Simulation summary

Compound, Space group, Theory, Remark, net magnetic moment μ [Bohr magnetons per atom]
Al11InAg12Se12S12, "P1, #1", r2SCANh, -, 0.0
Gd16Bi15PO48, R3, DFT-r2SCAN, the magnetic order is undecided, 0.0
Bi2BaLi2, "P4/nmm, #129", r2SCAN+rVV10, -, 0.0
Y4N3, "R-3m, #166", r2SCAN+D4, -, 0.0
AlHf2C MAX phase, -, DFT-r2SCAN, -, 0.0
Zn2TaN3, Cmc21, DFT-HSE06, -, 0.0
W2NbB4, "Immm, #71", DFT-r2SCAN, -, 0.0
LaSb3Se6, P21/m, HSEsol, -, 0.0